First-principles data

the reaction NH3* → NH2* + H* on Mo(110) precovered with 1.1 PhMe per nm², 1.75 nm² cell / harmonic transition-state theory on RPBE//rev-vdW-DF2 (remark: any barrier to entering the layer is left out) / log10 of the reactive uptake coefficient at 300 °C, excluding site blocking by the layer: -5.4
the reaction Si3H8* → SiH3SiHSiH3* + H* on Si-terminated MnP-type RhSi(011) (axes b < a < c) precovered with 10.1 F per nm², 1.58 nm² cell / harmonic transition-state theory on rev-vdW-DF2 (remark: this method missed its lab check on clean surfaces' barriers; the layer has a lower arrangement that the search missed; the surface itself rearranges; counts from the reactant's rearranged layer; the top may be too high, as its layer is in a higher form than the reactant's; may include a further rebuilding of the surface; any barrier to entering the layer is left out; DFT didn't follow the whole path) / log10 of the reactive uptake coefficient at 300 °C, excluding site blocking by the layer: 0.0
SiHCl3(ads) → SiCl3(ads) + H(ads) on iPr-amd-precovered (1.3 nm⁻²) Co/Si-terminated CoSi(100), 1.56 nm² cell, iPr-amd: N,N'-diisopropylacetamidinate / harmonic transition-state theory on optB88-vdW//rev-vdW-DF2 (remark: the same calculation in rev-vdW-DF2 missed its lab check on clean surfaces' barriers; any barrier to entering the layer is left out; may be too fast, as any rise to the separated fragments isn't counted) / log10 of the reactive uptake coefficient at 300 °C, excluding site blocking by the layer: -2.5
reaction Rh(Me-amd)(CO)2* → Rh(Me-amd)(CO)* + CO* on Rh(111) precovered with 10.2 O per nm², 1.57 nm² cell, Me-amd: N,N'-dimethylacetamidinate / harmonic transition-state theory on RPBE//rev-vdW-DF2 (remark: may be too fast, as any rise to the separated fragments isn't counted) / log10 of the reactive uptake coefficient at 300 °C, excluding site blocking by the layer: -18.3
reaction HCOOH* → CHOH* + O* on Ru(0001) precovered with 1.3 COD per nm², 1.59 nm² cell, cod: 1,5-cyclooctadiene / harmonic transition-state theory on rev-vdW-DF2 (remark: this method missed its lab check on clean surfaces' barriers; any barrier to entering the layer is left out) / log10 of the reactive uptake coefficient at 300 °C, excluding site blocking by the layer: -3.4
the reaction SiH3CH3* → CH3* + SiH3* on Si-terminated tetragonal MoSi2(112) precovered with 9.7 CO per nm², 1.24 nm² cell / harmonic transition-state theory on rev-vdW-DF2 (remark: this method missed its lab check on clean surfaces' barriers; the layer has a lower arrangement that the search missed; the barrier may be too high, as the path starts above the reactants' lowest state; the surface itself rearranges; counts from the reactant's rearranged layer; the top may be too high, as its layer is in a higher form than the reactant's; may include a further rebuilding of the surface; only an estimate, as no saddle converged) / log10 of the reactive uptake coefficient at 300 °C, excluding site blocking by the layer: -23.3
reaction Cu(hfac)(cod)* → Cu(cod)* + hfac* on Al-terminated θ-CuAl2(001) precovered with 1.6 CH3CH(CH2)CH3 per nm², 1.83 nm² cell, cod: 1,5-cyclooctadiene, hfac: hexafluoroacetylacetonate / harmonic transition-state theory on r2SCAN+rVV10//rev-vdW-DF2 (remark: the same calculation in rev-vdW-DF2 missed its lab check on clean surfaces' barriers; the layer has a lower arrangement that the search missed; the layer rearranges into a lower form than its reference; no saddle was found on the path; may be too fast, as any rise to the separated fragments isn't counted) / log10 of the reactive uptake coefficient at 300 °C, excluding site blocking by the layer: 0.0
the reaction Ni(CH2CHCH2)(Cp)* → Ni(CH2CHCH2)* + (Cp)* on Ni-terminated δ-Ni2Si(100) (axes b < a < c) precovered with 5.7 CH3 per nm², 1.05 nm² cell / harmonic transition-state theory on rev-vdW-DF2 (remark: this method missed its lab check on clean surfaces' barriers; the layer rearranges into a higher form than its reference, and a lower one may exist; any barrier to entering the layer is left out; no saddle, and the path may rise further; may be too fast, as any rise to the separated fragments isn't counted) / log10 of the reactive uptake coefficient at 300 °C, excluding site blocking by the layer: -6.1
the reaction Ir(C2H4)2(Cp)* → Ir(cyclo[CCHCHCHCH])(C2H4)2* + H* on Ir(211) precovered with 1.6 (Cp) per nm², 1.82 nm² cell / harmonic transition-state theory on optB88-vdW//rev-vdW-DF2 (remark: the same calculation in rev-vdW-DF2 missed its lab check on clean surfaces' barriers; may be too fast, as any rise to the separated fragments isn't counted) / log10 of the reactive uptake coefficient at 300 °C, excluding site blocking by the layer: 0.0
reaction TiF4* → TiF3* + F* on Al-terminated γ-TiAl(110) precovered with 3.7 CH3CH(CH2)CH3 per nm², slab cell with a surface area of 1.37 nm² / harmonic transition-state theory on rev-vdW-DF2 (remark: this method missed its lab check on clean surfaces' barriers; the surface itself rearranges; may include a further rebuilding of the surface; any barrier to entering the layer is left out; may be too fast, as any rise to the separated fragments isn't counted) / log10 of the reactive uptake coefficient at 300 °C, excluding site blocking by the layer: 0.0
the reaction Ni(iPr-amd)2* → Ni(iPr-amd)* + iPr-amd* on Al/Ni-terminated NiAl(110) precovered with 8.5 H per nm², 1.64 nm² cell, iPr-amd: N,N'-diisopropylacetamidinate / harmonic transition-state theory on optB88-vdW//rev-vdW-DF2 (remark: the same calculation in rev-vdW-DF2 missed its lab check on clean surfaces' barriers; the barrier may be far too high, as the path may not begin at the reactant's lowest pose; the surface itself rearranges; any barrier to entering the layer is left out; DFT didn't follow the whole path; may be too fast, as any rise to the separated fragments isn't counted) / log10 of the reactive uptake coefficient at 300 °C, excluding site blocking by the layer: 0.0
the reaction Si3H8* → SiH3SiHSiH3* + H* on Ru/Si-terminated CsCl-type RuSi(110) precovered with 12.3 O per nm², 0.97 nm² cell / harmonic transition-state theory on rev-vdW-DF2 (remark: this method missed its lab check on clean surfaces' barriers; the layer has a lower arrangement that the search missed; the barrier may be too high, as the path starts above the reactants' lowest state; the surface itself rearranges; counts from the reactant's rearranged layer; the top may be too high, as its layer is in a higher form than the reactant's; the search may have missed a lower arrangement of the layer; may include a further rebuilding of the surface; a lower path, on which other bonds change too, may exist; any barrier to entering the layer is left out) / log10 of the reactive uptake coefficient at 300 °C, excluding site blocking by the layer: -6.1
H2* dissociation to 2 H* on Al3Ta(110) (Al-terminated, 10.0 C/nm² precoverage), slab cell with a surface area of 1.4 nm² / harmonic transition-state theory on rev-vdW-DF2 (remark: this method missed its lab check on clean surfaces' barriers; the surface itself rearranges; counts from the reactant's rearranged layer; may include a further rebuilding of the surface; a lower path may have been missed) / log10 of the reactive uptake coefficient at 300 °C, excluding site blocking by the layer: -4.7
reaction SiO* → O* + Si* on Si-terminated Mo3Si(110) precovered with 17.7 Si per nm², slab cell with a surface area of 1.35 nm² / harmonic transition-state theory on RPBE//rev-vdW-DF2 (remark: the barrier may be too high, as the path starts above the reactants' lowest state; the search may have missed a lower arrangement of the layer) / log10 of the fraction of gas-phase collisions with the surface that lead to reaction at 300 °C: 0.0
the reaction AlI3* → AlI2* + I* on Al/Sc-terminated Al3Sc(111) precovered with 3.0 (Cp) per nm², 2.03 nm² cell / harmonic transition-state theory on RPBE//rev-vdW-DF2 (remark: may include a further rebuilding of the surface; any barrier to entering the layer is left out; may be too fast, as any rise to the separated fragments isn't counted) / log10 of the reactive uptake coefficient at 300 °C, excluding site blocking by the layer: -8.3
reaction Ru(tmm)(CO)3* → Ru(tmm)(CO)2* + CO* on Al-terminated RuAl(100) precovered with 3.1 CH3CH(CH2)CH3 per nm², 1.61 nm² cell, tmm: trimethylenemethane / harmonic transition-state theory on rev-vdW-DF2 (remark: this method missed its lab check on clean surfaces' barriers; any barrier to entering the layer is left out; may be too fast, as any rise to the separated fragments isn't counted) / log10 of the reactive uptake coefficient at 300 °C, excluding site blocking by the layer: -1.9